DFT results

The reaction HfCl4 → HfCl3* + Cl* at a full inhibitor layer of benzoic acid (bound by PhCOOH + OH* → C7H5O2* + H2O; 5.0 per nm²), less one molecule per cell, on amorphous HfO2 with 6.7 OH/nm² (10 Pa gas pressure, 1.19 nm² cell) was studied in transition-state theory on HSE06-D3(BJ)//r2SCAN+rVV10 (remark: not checked against measurements; from a constrained structure, not a true saddle; one patch of a glass that a learned potential made; the top may be a constrained point on the way into the layer; with estimated vibrations), where its common logarithm of the forward reaction rate coefficient (per second, from the adsorbed state) at 250 °C equals 5.0.
Within transition-state theory on r2SCAN+rVV10, bis(ethylcyclopentadienyl)ruthenium adsorbed on a full inhibitor layer of imidazole (bound by imidazole → C3H3N2* + ½ H2; 3.9 per nm²), less one molecule per cell, on pristine TiN(100) (10 Pa gas pressure, 1.78 nm² cell) (remark: not checked against measurements; the inhibitors move aside, over an unknown barrier; with estimated vibrations) is found to have a log10 of the equilibrium fractional coverage by the intact molecule at 250 °C, ignoring reactions of -0.1.
Within transition-state theory on rev-vdW-DF2//r2SCAN+rVV10, the reaction MoCl5 → MoCl4* + Cl* at a full inhibitor layer of aniline (bound by aniline → C6H6N* + ½ H2; 3.7 per nm²), less one molecule per cell, on clean Cu(110) (10 Pa gas pressure, 1.08 nm² cell) (remark: not checked against measurements; other bonds change too; the inhibitors move aside, over an unknown barrier; with estimated vibrations) is found to have an Ea(from adsorbed state, 400 °C) in the Arrhenius rate law of 0.30 eV, a common logarithm of the forward reaction rate coefficient (per second, from the adsorbed state) at 400 °C of 11.0, a log10(k_−1/s⁻¹) for the reverse step at 400 °C of 11.6 and a log10 of the forward rate per site in s⁻¹ at 400 °C, ignoring the reverse reaction of 4.1.
The reaction MoCl5 → MoCl4* + Cl* at a full inhibitor layer of (dimethylamino)trimethylsilane (bound by SiMe3(NMe2) → SiC5H14N* + ½ H2; 2.2 per nm²), less one molecule per cell, on clean Ru(10-10) (10 Pa gas pressure, 0.92 nm² cell) was studied in transition-state theory on optB88-vdW//r2SCAN+rVV10 (remark: not checked against measurements; its electronic state is in doubt; r2SCAN+rVV10's magnetism here may be an artefact; the product can fall back, so it assumes a further step that takes 1 s; with estimated vibrations), where its log10 of the net rate per site in s⁻¹ at 250 °C, ignoring competing reactions equals 1.1, its log10 of the net rate per site in s⁻¹ at 400 °C, ignoring competing reactions equals 1.0 and its log10 of the net rate per site in s⁻¹ at 550 °C, ignoring competing reactions equals 0.9.
The reaction O-H* + NiCp2 → O-Ni(C5H5)* + CpH (NiCp2 = bis(cyclopentadienyl)nickel) at a full inhibitor layer of (dimethylamino)trimethylsilane (bound by SiMe3(NMe2) + H* → SiC3H9* + C2H7N; 2.8 per nm²), less one molecule per cell, on amorphous SiO2 with 4.1 OH/nm² (10 Pa gas pressure, 1.45 nm² cell) was studied in transition-state theory on ωB97M-V//r2SCAN+rVV10 (remark: not checked against measurements; one patch of a glass that a learned potential made; the slab has a lower form; with estimated vibrations), where its log10 of the net rate per site in s⁻¹ at 150 °C, ignoring competing reactions equals -7.0, its log10 of the net rate per site in s⁻¹ at 250 °C, ignoring competing reactions equals -5.8 and its log10 of the net rate per site in s⁻¹ at 350 °C, ignoring competing reactions equals -4.9.
The reaction [C4H9S]* + WF6 → F* + [C4H9S]WF5* at a full inhibitor layer of butanethiol (bound by BuSH → C4H9S* + ½ H2; 6.1 per nm²) on clean W(110) (10 Pa gas pressure, 1.48 nm² cell) was studied in transition-state theory on optB88-vdW//r2SCAN+rVV10 (remark: not checked against measurements; a higher saddle may lie on the way; an inhibitor lifts off the surface, over an unknown barrier; from a constrained structure, not a true saddle; includes a rearrangement of the surface; the adsorbed precursor is ionized, so this holds only at about one per cell; the top may be a constrained point on the way into the layer; with estimated vibrations), where its Ea(from adsorbed state, 400 °C) in the Arrhenius rate law equals 1.84 eV, its common logarithm of the forward reaction rate coefficient (per second, from the adsorbed state) at 400 °C equals -2.8 and its log10 of the forward rate per site in s⁻¹ at 400 °C, ignoring the reverse reaction equals -8.3.